Calculated properties

r2SCAN+rVV10 predicts that a surface Al atom (bonded to 5 O; 1.2 Å below the adsorbate-free surface's top heavy atom) beside reacted SiI4 (split into I3Si (on Al and O) and I (on Al)) on bare α-Al$_2$O$_3$ (0001) substrate (coverage 0.73 per nm²) (remark: other products may be lower) has a smallest bond length d(Al–O) of 1.75 angstrom and a largest bond length d(Al–O) of 1.92 angstrom.